Computed values

rev-vdW-DF2 predicts that CH2CH2I* on CH2CHCH2-precovered Rh(111), 3.0 CH2CHCH2 nm⁻² (1.01 nm² cell) (remark: the layer rearranges into a higher form than its reference, and a lower one may exist; an adsorbed state may be short-lived) has a d(C_ads–Rh_surf), shortest of 2.13 Å, a d(I_ads–Rh_surf), shortest of 2.65 Å, a largest C-H bond length inside the adsorbate of 1.11 Å, a carbon–carbon bond length in the adsorbate of 1.47 Å and a d(C–I) in the adsorbate of 2.34 Å.